Calculations on a Bi_Si center in Ca2Li4MgN6Si2 [C2/m, #12] (1/4 substitution) with DFT-PBEsol yield a net μ_spin per cell of 1 μ_B and a highest spin magnetic moment among all atomic sites of 0.213 μ_B.
Calculations on a Co_Hg center in zinc-blende mercuric sulfide (1/16 substitution) with vdW-DF-cx yield a net μ_spin per cell of 2.968 μ_B and a highest spin magnetic moment among all atomic sites of 2.247 μ_B.